At the PBEsol level, Zr2Si3C5 [P3m1] shows a theoretical minimum vertical band gap of 0.794 eV.

According to r2SCAN, OsIrTe4 [P2/m, No. 10] has a near-Fermi-level density of states (DOS, window half-width ≈ 0.2 eV) of 0.827 states/eV per atom.

At the r2SCAN level, Ni2VTeO6 [R3] shows a max. atomic spin moment m_s of 1.640 Bohr magnetons.

At the PBEsol level, Pb3HfTi2O9 [Cmmm, No. 65] (at a pressure of 6 GPa) shows a cell parameter a of 5.575 Å, a cell length b of 16.71 Å, a c lattice constant of 3.969 Å, a ρ_calc of 9.337 g cm⁻³ and a mean distance to the closest neighbouring atom of 2.074 Å.

According to optB88-vdW, RuCoNi2 [F-43m, No. 216] (same cell size and shape as FeCoNi2) has a magnetic moment per atom of 0.81 μ_B/atom.

According to PBE0@PBE, a two-dimensional (2D) nanosheet of InGaTe2 (remark: doubtful) has a CBM depth below vacuum of 3.36 eV.

According to PET-OMat-S (machine-learned potential), Ti2TaNbCo8 [P3m1, No. 156] has a lowest zone-centre optic mode frequency (negative when imaginary) of 50.98 cm⁻¹.

According to GFN1-xTB (tight binding), In2Ga3N5 [C2, No. 5] has a volume per atom of 14.4 Å^3/atom.

According to rev-vdW-DF2, CuAgB2C2 [P-3m1] has a volume per atom of 9.9 Å^3/atom.

According to LDA, InScO3 [R3c] has an effective mass of electrons of 0.40 m₀.

At the mBJ level, Sc2InAlN4 [Pmmm, No. 47] shows a theoretical minimum vertical band gap of 1.854 eV.

At the r2SCAN level, GeSiO4 [P2, No. 3] (ε = -1.5% along [001], all other strain components zero) shows a lowest zone-centre optic mode frequency (negative when imaginary) of 66.23 cm⁻¹, a direction-averaged optical dielectric constant of 2.659 and a polarization-averaged long-wavelength refractive index of 1.631.

According to PBE, W3MoO12 [R-3, No. 148] ((11-20)-plane biaxial strain: +2%) has a c lattice constant of 6.767 Å, a ρ_calc of 6.051 g cm⁻³, a mean distance to the closest neighbouring atom of 1.923 Å, a shortest O–X distance (X in the first shell) of 1.911 Å, a distance from oxygen to the furthest atom in its first coordination sphere of 1.962 Å and an ε_zz (z normal to the (11-20) plane) of -1.497 %.

According to PBEsol, BaSeO [Cc, No. 9] has an effective mass of electrons of 0.51 m₀.

According to rev-vdW-DF2, ZnSnO2 [Imma, No. 74] has a hole effective mass (harmonic mean over directions) of 1.099 m₀.

At the PBE level, SnSiC2 [P3m1, No. 156] shows a volume per atom of 13.4 Å^3/atom.